Computed values

formula & symmetry & system & theory & remark & result \\
\hline
dehydrated amorphous SiO$_2$ with 1.4 free OH groups per nm² and strained, exposed Si atoms & - & PH3 adsorbed, lateral cell area: 1.45 nm² & ωB97M-V//r²SCAN+rVV10 & not checked against measurements; one patch of a glass that a learned potential made; the slab has a lower form & E$_{ads}$ of the molecule (negative = bound) -0.55 eV \\
one additional Cl atom incorporated in an amorphous Ta$_2$N matrix & - & single structural model, most stable position, neighboring tantalum atoms at 2.44, 2.46, 2.50 and 2.72 Å, no zero-point correction & DFT-r2SCAN & not checked against measurements; a cell of the glass isn't fully settled; a learned potential made the glass & solution energy per atom at the most stable site relative to Cl$_2$ gas -0.78 eV \\
gas-phase dissociation SnCl2(NMe2)2⁻ → SnCl2(NMe2) + NMe2⁻ & - & - & ωB97M-V//ωB97X-D3(BJ) & not checked against measurements & dissociation energy at 0 K 3.25 eV \\
gas-phase dissociation Mo(MeCp)(CO) → Mo(MeCp) + CO & - & - & PBE0-D3(BJ)//ωB97X-D3(BJ) & not checked against measurements; a ground state's spin is unsure & energy required to break the bond at T = 0 K 2.43 eV \\
pair of neutral N and Ba atoms in vacuum & - & nitrogen projectile, barium target at rest, energies in the laboratory system, classical scattering by the repulsive branch of the lowest state identified & scalar-relativistic r²SCAN & not checked against measurements & nuclear stopping cross-section S$_n$(E) at E = 110 eV 56.7 eV Å²; nuclear stopping cross-section S$_n$(E) at E = 331 eV 101 eV Å²; nuclear stopping cross-section S$_n$(E) at E = 1102 eV 161 eV Å²; nuclear stopping cross-section S$_n$(E) at E = 3306 eV 218 eV Å² \\
amorphous indium-zinc oxide (1:1 In:Zn) & - & O atom (neighbours Zn at 1.97 Å (which has 4 O), Zn at 2.04 Å (4 O), Zn at 2.07 Å (4 O), In at 2.12 Å (4 O); 3.04 Å from the defect) at an O vacancy (charge +1; the missing O was bonded to 4 In; nearest metals In at 2.1 Å, In at 2.3 Å, In at 2.4 Å, In at 2.4 Å and Zn at 3.3 Å) & LAK on r²SCAN geometries & not checked against measurements; a learned potential made the glass; it may ionize in a larger cell; this form is never the stable one in HSE06 & A$_{iso}$(¹⁷O) -53.9 MHz; ¹⁷O hyperfine tensor eigenvalue closest to zero -44.4 MHz; ¹⁷O hyperfine coupling A$_{yy}$ (intermediate-magnitude principal value) -44.8 MHz; ¹⁷O hyperfine tensor eigenvalue of greatest magnitude -72.4 MHz \\
HI adsorbed on the amorphous HfO$_2$ surface carrying 6.7 OH per square nanometre & - & coverage 0.84 per nm², reacted: split into I (on Hf) and H (on O), 1 I-H bond opened & ωB97M-V//r²SCAN+rVV10 & not checked against measurements; one small patch, and a learned potential made the glass; other products may be lower & reactive adsorption energy E$_{ads}$ vs. gas-phase adsorbate (more negative = stronger binding) -1.57 eV \\
clean Si$_{0.5}$Ge$_{0.5}$(001)-(2×1) & - & reaction SiH3CH3(g) → SiH2CH3* + H* (dissociative adsorption) at the two atoms of one dimer (bare Si and bare Si), 2.46 nm² slab cell & RPBE//r²SCAN+rVV10 & r2SCAN+rVV10 missed its lab check on barriers; one random arrangement of the alloy & energy barrier measured from the adsorbed state 0.33 eV; TS energy vs. separated reactants 0.36 eV; reverse barrier 1.91 eV; overall energy barrier (largest rise from any state to a later one) 0.36 eV \\
cluster of 3 Co atoms on a 4H-SiC(0001) surface whose top-layer Si atoms are each terminated by a single H & - & lowest energy found, reactions with the surface allowed & r²SCAN+rVV10 & it reacts with the surface, and a lower structure may well be missing & minimum Co-Co interatomic distance in the cluster 2.57 Å; shortest bond length to surface H 1.74 Å; Bader net charge on the supported cluster (positive = electron-deficient) 0.33 e; sum of the Hirshfeld spin moments of the cluster atoms 3.1 μ_B; cluster–substrate binding energy excluding the relaxation of the detached cluster (positive = bound) 4.99 eV \\
amorphous InGaZnO$_4$ generated with a cooling rate of 270 K/ps & - & O atom (bonded to 1 In, 1 Ga and 1 Zn; to 1 In, 1 Ga and 2 Zn without the defect; 1.70 Å from the defect) at interstitial H (charge +1; as a hydroxyl; nearest metals Zn at 2.3 Å, In at 2.6 Å, Ga at 2.6 Å, Zn at 2.7 Å and In at 3.0 Å) & HSE06 on r²SCAN geometries & such values missed their lab check; a learned potential made the glass & C_Q(¹⁷O) 4.03 MHz \\
Ru(acac)3(ad) + O(ad) → Ru(CH$_3$C(O)CHC(CH$_2$)O)(acac)2(ad) + OH(ad) at the ruthenium (10-15) surface & - & acac: acetylacetonate & r²SCAN+rVV10//rev-vdW-DF2 & the same calculation in rev-vdW-DF2 missed its lab check & transition-state energy relative to the separately adsorbed reactants 1.06 eV \\
O vacancy with 2 added H atoms near the amorphous Al$_2$O$_3$/amorphous InGaZn$_4$O$_7$ interface & - & at a depth of 6.4 Å in amorphous InGaZn$_4$O$_7$ from interface 1 & DFT-r2SCAN & one site in one model; a lower structure may be missing; the passivant doesn't stay bonded at the defect; includes a wider rearrangement of the stack; not checked against measurements & E$_b$ (positive = bound) vs. 2 isolated interstitial H atoms 6.9 Å into a-InGaZn$_4$O$_7$, E$_F$ at the VBM of a-InGaZn$_4$O$_7$ -0.56 eV; binding energy of 2 H atoms relative to separate interstitials 6.9 Å into amorphous InGaZn$_4$O$_7$ (positive if bound), Fermi level in the middle of the amorphous InGaZn$_4$O$_7$ band gap -0.56 eV \\
a-Al$_2$O$_3$ (7.2 OH/nm²) & - & reaction [C2H3O2]* + Mo(C6H6)2 → [C2H3O2]Mo(C6H6)* + C6H6 at a full inhibitor layer of acetic acid (bound by AcOH + OH* → C2H3O2* + H2O; 5.4 per nm²), less one molecule per cell,, 1.11 nm² surface unit cell, gas-phase pressure of 10 Pa & transition-state theory on optB88-vdW//r²SCAN+rVV10 & not checked against measurements; a lower path may exist; a structure isn't fully relaxed; from a constrained structure, not a true saddle; one patch of a glass that a learned potential made; the constraint may raise the top; the reference layer relaxed to a lower form; the slab has a lower form; the true top may be higher; with estimated vibrations & log10 of the site-normalised net rate (s⁻¹) at 150 °C, parallel reactions not considered -17.7; log10 of the site-normalised net rate (s⁻¹) at 250 °C, parallel reactions not considered -14.5; log10 of the site-normalised net rate (s⁻¹) at 350 °C, parallel reactions not considered -12.3 \\
gas-phase dissociative electron attachment e⁻ + WO2(NMe2) → WO(NMe2)⁻ + O & - & - & r²SCAN-D4//ωB97X-D3(BJ) & not checked against measurements; a ground state's spin is unsure & minimum energy thermochemically required for the reaction at 0 K 6.85 eV \\
Y-Tl compound Y$_3$Tl$_5$ & Cmcm & crystal structure from r2SCAN, cell edges b, a, c in order of increasing length & r²SCAN+SOC & - & ballistic-limit conductance per cross-sectional area, current crossing the (001) plane 0.252 ×10¹⁵ S/m²; ballistic-limit conductance per cross-sectional area, current crossing the (100) plane 0.294 ×10¹⁵ S/m²; ballistic-limit conductance per cross-sectional area, current crossing the (010) plane 0.257 ×10¹⁵ S/m²; ballistic-limit conductance per cross-sectional area, current crossing the (110) plane 0.275 ×10¹⁵ S/m²; ballistic-limit conductance per cross-sectional area, current crossing the (101) plane 0.267 ×10¹⁵ S/m²; ballistic-limit conductance per cross-sectional area, current crossing the (011) plane 0.268 ×10¹⁵ S/m² \\
amorphous In-Ga-Zn oxide (In:Ga:Zn = 2:2:1) & - & O atom (of a hydroxyl; neighbours Zn at 2.09 Å (which has 4 O), In at 2.16 Å (6 O), Zn at 2.18 Å (6 O); H at 0.977 Å; 0.98 Å from the defect) at interstitial H (charge +1; as a hydroxyl; nearest metals Zn at 2.4 Å, Zn at 2.6 Å, In at 2.7 Å, In at 2.7 Å and In at 2.8 Å) & HSE06 ΔSCF on r²SCAN geometries & a learned potential made the glass; without the cell's charged background, about 0.2 eV higher per unit of positive charge & O 1s core-level binding energy shift relative to the O average in the defect-free film 1.58 eV \\
substrate-free cubic CeO$_2$ film (Fm-3m fluorite phase, (100) orientation, 3 cation layers) & - & before adsorption & r²SCAN+rVV10 & not checked against measurements & surface energy σ (mean of both faces) 1.83 J/m^2; energy relative to the bulk cubic (fluorite, Fm-3m) phase 1124.0 meV per cation; unsigned vacuum potential jump ΔV$_{vac}$ between opposite faces 0.00 eV \\
Ta in place of one Si atom 2.7 Å below the Si-terminated hexagonal MoSi2(10-11) surface & - & - & rev-vdW-DF2 & this method missed its lab check on pure metals & E$_f$(Ta_Si) with respect to solid Ta and Si 1.25 eV; E$_{seg}$ (vs. equivalent site 4.5 Å deep, negative when this site is preferred) -0.44 eV \\
clean GaAs(110) with adsorbed TiCl$_4$ & - & associative (non-dissociative) adsorption at 0.74 nm⁻² & r²SCAN+rVV10 & - & min. d(Ti–As), adsorbate Ti to surface As 2.40 Å; min. d(Cl–Ga), adsorbate Cl to surface Ga 2.36 Å; largest change in Ti-Cl bond length on adsorption 0.321 Å \\
transition state in the aqueous cleavage of the Ge-Ge bond of Ge(GeH3)(OH)2-GeH3 (a cluster model of germanium) by acid hydrolysis with H3O⁺ & - & 3 further explicit waters, etchant at 1 mol/L, direct path with no adduct; at this point: Ge-O forms, Ge-Ge breaks and H transfer & B3LYP-D4/C-PCM & - & internuclear distance of the scissile Ge–Ge bond to the leaving group 3.340 Å; imaginary-mode frequency ν$_i$ (magnitude) 106 cm⁻¹; germanium–oxygen separation along the forming bond 1.943 Å; angle θ between the incipient bond and the bond to the leaving group (LG) 71 ° \\
nitrogen substituting for oxygen in amorphous gallium zinc oxide with Ga:Zn = 5:1 & - & 3-fold O site, pre-defect bonds to Ga of 1.87/1.93/1.95 Å & DFT-HSE06 & a learned potential made the glass; not checked against measurements, and a related check on crystals missed; a single hole may be bound too weakly; one site in one model & defect correlation energy U_eff -0.02 eV \\
scandium-doped Hf$_{0.5}$Zr$_{0.5}$O$_2$, monoclinic P21/c polymorph, 6.25% cation-site substitution, 1.56% of O sites vacant as compensation & - & in-plane lattice fixed to the polar phase's (001) plane at -2% biaxial strain, most stable orientation of this phase, one Hf$_{15}$Zr$_{15}$Sc$_2$O$_{63}$ special quasirandom structure & r²SCAN+rVV10 & - & β angle 98.0 °; volume/cation 33.63 Å3; σ$_∥$ (mean in-plane stress, tensile positive) -9.7 GPa \\
bare Ir(111) & - & Hf atom (bonded to 4 Cl, and to 2 Ir of the surface) of intact adsorbed HfCl4, coverage 0.98 per nm² & PBEsol ΔSCF on r²SCAN+rVV10 geometries & not checked against measurements; less sure for a transition metal in a compound & Hf 4f7/2 binding energy shift relative to Hf bonded to 4 Cl in gas-phase HfCl$_4$, with the work function of the adsorbate-free surface added -2.80 eV \\
elementary step CH$_2$NCHC(CH$_2$)O* + O* → CH$_2$C(O)CHNCH* + OH* on Cu(111) & - & - & r²SCAN+rVV10//rev-vdW-DF2 & not checked against measurements & ΔE of reaction with adsorbates at infinite separation 0.22 eV \\